Computed values

RPBE//r2SCAN+rVV10 predicts that the reaction GaCl3(CO)* + 3 H* (on O) → Ga vacancy holding 3 H + GaCl3(CO)(g) at a top Ga atom (originally bonded to 3 O) on bare β-Ga2O3(010) (1.37 nm² cell) (remark: not checked against measurements; a state may be metastable; the surface is metastable, as it has a lower form) has an E_des(etch product) of 0.84 eV.

r2SCAN + Boltzmann transport with a constant mean free path gives SrMg (Pm-3m) (r2SCAN structure) (remark: this method missed its lab check) an apparent carrier conc. n_Hall at 295 K (from magnitude of avg. RH) of 5.81 ×10²² cm⁻³ and a μH(295 K) per nm of mean free path of 0.751 cm² V⁻¹ s⁻¹.

harmonic transition-state theory on RPBE//rev-vdW-DF2 gives Ta(CO)₃* → Ta(CO)₂* + CO* on Al-terminated Al₃Ta(110) a log10(kf/s⁻¹) at 200 °C of -3.8, a log10(kf/s⁻¹) at 300 °C of -0.9, a log10(kf/s⁻¹) at 400 °C of 1.1 and a lg(k_rev/s⁻¹) at 300 °C, site-normalised, unit coverages of 7.6.

r2SCAN-D4//ωB97X-D3(BJ) gives the dissociation of InCl₃(PH₃) into InCl₂(PH₃) and Cl in the gas phase (remark: not checked against measurements) a ΔE_diss(0 K) of 3.84 eV.

ωB97M-V/C-PCM//B3LYP-D4 with no outer waters predicts that the aqueous speciation reaction [Zr(C₃H₂O₄)(OH)₂(H₂O)₃] + C₃H₄O₄ = [Zr(C₃H₂O₄)₂(H₂O)₄] + H₂O (ligand, in any protonation state: malonate) (remark: not checked against measurements, and ωB97M-V/SMD's mean absolute error on binding constants is 8.1 log units) has a logarithm of the equilibrium constant (log_10 K) at 25 °C of 3.5.

DFT-r2SCAN predicts that an Al substitutional on Ni in orthorhombic NiSi (Pnma, No. 62) (remark: not checked against measurements) has a formation energy relative to the most stable Al site in the extreme Ni-rich limit, where a native defect has zero formation energy of 3.72 eV, a formation energy relative to the most stable Al site in the extreme Si-rich limit, where a native defect has zero formation energy of 0.00 eV and a formation energy relative to the most stable Al site, at the midpoint of the chemical potential range of 1.62 eV.

DFT-PBEsol gives perovskite SrHfO3 with 2 Al for Hf and 1 O vacancy in 8 formula units (lowest arrangement found, stress-free, space group Amm2) (remark: not checked against measurements) a lowest optical phonon frequency ω(Γ) for the 39-atom cell with no LO-TO correction of 49 cm⁻¹ and a highest optical phonon frequency at q = 0 (39-atom cell, no non-analytical correction) of 836 cm⁻¹.

transition-state theory on r2SCAN+rVV10 gives chlorotrimethylsilane adsorbed on methylated amorphous SiO2 (a model of SiOCH), with 2.8 Si-CH3 and 1.4 OH per nm² (1.45 nm² cell, gas at 10 Pa) (remark: not checked against measurements; one patch of a glass that a learned potential made; the slab may have a lower form) a log10(equilibrium coverage) of the molecularly adsorbed species at 250 °C, as a fraction of sites and with reactions neglected of -7.1.